We ran PW91 on the (1 1 0) facet of zinc-blende gallium mononitride (F-43m, no. 216) (9.7 Å thick film) (remark: doubtful: it includes the strain energy of another functional's geometry) and found that its surface formation energy is 1.85 J/m^2.
We ran PET-OMat-S (machine-learned potential) on the (10-11) facet of Au4Ag (R-3m, no. 166) (5.0 Å thick film) and found that its surface formation energy is 0.79 J/m^2.